Compound, Symmetry, Case, Functional, Remark, E_f [eV]
Mg5Sc4, I4/mmm, "neutral Sc-on-Mg antisite (next to 8 Mg and 4 Sc), 27-atom cell, Sc-rich", PET-OMat-S (machine-learned potential), -, 0.53
ZnAs2, I4122, "neutral H interstitial, 24-atom cell, Zn-rich", PET-MAD-S 1.6 (machine-learned potential), -, 0.84
tetragonal Ca4PtBiO, "I4mm, tetragonal", "neutral calcium antisite on the bismuth site, 35-atom supercell, referenced to the pure elements", vdW-DF2, doubtful: it includes the strain energy of another functional's geometry, 4.89
Al8As3Sb5, Pm, "neutral As-on-Sb antisite (site 1 of 4), 64-atom cell, from the pure elements", WC, doubtful: it includes the strain energy of another functional's geometry, -0.66
hexagonal Y2AuCuSi2, "P-6m2, hexagonal", "neutral copper vacancy, 24-atom supercell, referenced to the pure elements", DFT-HSE06, doubtful: it includes the strain energy of another functional's geometry, 1.28
monoclinic ordered GaAs0.25Sb0.75, "Cm, monoclinic", "neutral gallium vacancy (site 4 of 6), 32-atom supercell, referenced to the pure elements", WC, doubtful: it includes the strain energy of another functional's geometry, 2.02
trigonal MgCd2Zn3S6, "P3m1, trigonal", "neutral cadmium vacancy (site 1 of 2), 48-atom supercell, referenced to the pure elements", AM05, doubtful: it includes the strain energy of another functional's geometry, 3.67
Sc3Ir2NiSn3, P31m, "neutral Sc-on-Ir antisite, 27-atom cell, from the pure elements", DFT-HSE06, doubtful: it includes the strain energy of another functional's geometry, 2.51
Au4InSb, P2/c, "neutral In-on-Sb antisite, 24-atom cell, from the pure elements", DFT-PBEsol, -, -0.46
monoclinic LuBiO4, "C2/c, monoclinic", "neutral helium at an interstitial site, 24-atom supercell, referenced to the pure elements", DFT-HSE06, -, 0.96
tetragonal Tl5Se2I, "I4/mcm, tetragonal", "neutral thallium vacancy (6-fold site), 32-atom supercell, referenced to the pure elements", DFT-r2SCAN, -, 1.11
hexagonal CsZnAs, "P63/mmc, hexagonal", "neutral zinc antisite on the arsenic site, 24-atom supercell, referenced to the pure elements", DFT-PBEsol, -, 2.36
tetragonal Hf2Co6B, "P4/mmm, tetragonal", "neutral boron vacancy, 36-atom supercell, referenced to the pure elements", DFT-PBEsol, -, 1.43
orthorhombic Mo3VSe8, "Pmm2, orthorhombic", "neutral molybdenum vacancy (site 3 of 3), 24-atom supercell, referenced to the pure elements", rMS-RPBEl, doubtful: it includes the strain energy of another functional's geometry, 5.33
hexagonal HfCoSn, "P-62c, hexagonal", "neutral tin antisite on the cobalt site (10-fold site), 36-atom supercell, referenced to the pure elements", DFT-PBEsol, -, 1.96
monoclinic MgCu2SiS2Se2, "C2, monoclinic", "neutral magnesium self-interstitial, 32-atom supercell, referenced to the pure elements", DFT-HSE06, -, 1.33
trigonal CsNa2Bi, "P-3m1, trigonal", "neutral bismuth vacancy, 32-atom supercell, referenced to the pure elements", DFT-PBEsol, -, 2.39
tetragonal SrRuFeGe2, "I-4m2, tetragonal", "neutral ruthenium vacancy, 25-atom supercell, referenced to the pure elements", MACE-MPA-0 (machine-learned potential), -, 0.65
monoclinic CsPdTe, "C2/m, monoclinic", "neutral cesium vacancy, 36-atom supercell, referenced to the pure elements", SevenNet-l3i5 (machine-learned potential), -, 1.94
tetragonal La14AlSn, "P4/mmm, tetragonal", "neutral lanthanum vacancy (site 2 of 5), 32-atom supercell, referenced to the pure elements", DFT-PBEsol, -, 1.44
orthorhombic Zr2NiSi3, "Fmmm, orthorhombic", "neutral nickel antisite on the silicon site (site 2 of 2), 24-atom supercell, referenced to the pure elements", DFT-r2SCAN, -, 0.30
tetragonal Ba3InSe4Cl, "I4/mcm, tetragonal", "neutral barium vacancy (9-fold site), 36-atom supercell, referenced to the pure elements", DFT (LDA), doubtful: it includes the strain energy of another functional's geometry, 6.56
triclinic Cs4FeO3, "P-1, triclinic", "neutral oxygen vacancy (7-fold site), 32-atom supercell, referenced to the pure elements", DFT-r2SCAN, -, 4.99
La5AgSn2, I4/mmm, "neutral La-on-Ag antisite, 32-atom cell, from the pure elements", DFT-PBEsol, -, -0.46
monoclinic HfFe6Zn6, "C2/m, monoclinic", "neutral iron vacancy (site 2 of 2), 26-atom supercell, referenced to the pure elements", DFT-r2SCAN, -, 1.27
tetragonal MgGeP2, "P-4m2, tetragonal", "neutral phosphorus vacancy, 32-atom supercell, referenced to the pure elements", DFT-HSE06, doubtful: it includes the strain energy of another functional's geometry, 2.01
tetragonal Ba2PdZn3Ga4, "P-4m2, tetragonal", "neutral gallium vacancy (site 1 of 3), 30-atom supercell, referenced to the pure elements", DFT-r2SCAN, -, 0.84
tetragonal Sc4ZrCu, "P4/mmm, tetragonal", "neutral copper self-interstitial, 24-atom supercell, referenced to the pure elements", SevenNet-l3i5 (machine-learned potential), -, 0.66
trigonal HfAuAl, "P31m, trigonal", "neutral helium at an interstitial site, 27-atom supercell, referenced to the pure elements", DFT-HSE06, doubtful: it includes the strain energy of another functional's geometry, 2.81
trigonal TeAs2, "P-3m1, trigonal", "neutral tellurium vacancy (3-fold site), Te-rich limit, 63-atom supercell", r2SCAN+D3(BJ), doubtful, 1.48
SnGe7Se7Te, Pmm2, "neutral Se interstitial, 32-atom cell, from the pure elements", PET-OMat-S (machine-learned potential), -, 1.57
rhombohedral MgIn2SnO6, "R3, rhombohedral", "neutral magnesium vacancy, 40-atom supercell, referenced to the pure elements", DFT-PBEsol, -, 9.37